DFT results

[HSE06] beta-Ga2O3, Cl_O–Fe_Ga, charge +1, spin 5/2, on the O site with 3 Ga at a mean 1.91 Å and the Ga site with 6 O at a mean 2.00 Å, about C1 symmetry, nucleus: Ga with 4 O at 1.83 to 1.86 Å, 3.38 Å from the atom with the most spin: ⁶⁹Ga nuclear quadrupole coupling eQV_zz/h = -15.1 MHz, nuclear quadrupole coupling asymmetry η = 0.88, Voronoi spin population of the atom = 0.006 electrons, integrated s spin density inside the atomic PAW sphere = 0.002 electrons, p contribution to the site's PAW-sphere spin magnetisation = 0.004 electrons, d-projected spin magnetization within the atom's PAW sphere = 0.002 electrons
[r2SCAN on HSE06 geometries] wurtzite GaN (P6_3mc), Cd_Ga–Zn_Ga, charge -1, spin 1/2, about C1 symmetry, nucleus: Ga with 4 N at 1.92 to 1.95 Å, 1.92 Å from the atom with the most spin: ⁶⁹Ga nuclear quadrupole coupling eQV_zz/h = 5.03 MHz, Voronoi spin population of the atom = -0.003 electrons